DFT results

Calculations on Ta2Ti3N4 (P-3m1) with r2SCAN yield a shear modulus of 156.6 GPa and a modulus of elasticity of 399 GPa.

With r2SCAN, we obtain for Sc9O3N7 (Cm) a shear modulus of 131 GPa and a modulus of elasticity of 318 GPa.

Calculations on Ba2PI (R-3m) with r2SCAN yield a shear modulus of 16 GPa and a modulus of elasticity of 39 GPa.

Calculations on CaSi2B2O8 (P-1) with r2SCAN yield a shear modulus of 126 GPa and a modulus of elasticity of 302 GPa. As measured, CaSi2B2O8 (danburite, Pnma) has a shear modulus of 64.2 GPa (single crystal, 298 K, isotropic aggregate value).

Calculations on CuPd2Co2V3 (P4/mmm) with PBEsol yield a shear modulus of 80 GPa and a modulus of elasticity of 214 GPa.

Calculations on Ru2Co (P-3m1) with r2SCAN yield a shear modulus of 143 GPa and a modulus of elasticity of 366 GPa.

Calculations on Zr2Ba3O6 (I4/mmm) with r2SCAN yield a shear modulus of 61 GPa and a modulus of elasticity of 152 GPa.

With r2SCAN, we obtain for Ga3CrTi4 (I4/mcm) a shear modulus of 77 GPa and a modulus of elasticity of 191 GPa.

With r2SCAN, we obtain for Al2RhFe (P4/mmm) a shear modulus of 99 GPa and a modulus of elasticity of 248 GPa.

With r2SCAN, we obtain for skutterudite FeAs3 a shear modulus of 78 GPa and a modulus of elasticity of 187 GPa.

With r2SCAN, we obtain for Fe4VTi3Sb4 (Pm) a shear modulus of 37 GPa and a modulus of elasticity of 97 GPa.

Calculations on VAl2O4 (Cmcm) with r2SCAN+U yield a shear modulus of 105 GPa and a modulus of elasticity of 271 GPa.